Simulation summary

According to r²SCAN, an ordered alloy with Sc on 1 of 8 Ga sites in GaAs (space group F-43m) (neutral Ga7ScAs8 cell of symmetry F-43m, in tension along [111], other stresses relaxed) has a distance between the Ga-As neighbours that the load stretches most (at 12.5% tensile strain) of 2.832 Å, a distance between the Ga-As neighbours that the load stretches most (at 14.1% tensile strain) of 2.934 Å, a distance between the Ga-As neighbours that the load stretches most (at 15% tensile strain) of 3.005 Å, a distance between the Ga-As neighbours that the load stretches most (at 15.6% tensile strain) of 3.047 Å, a distance between the Ga-As neighbours that the load stretches most (at 16.2% tensile strain) of 3.115 Å and a distance between the Ga-As neighbours that the load stretches most (at 17.5% tensile strain) of 3.308 Å.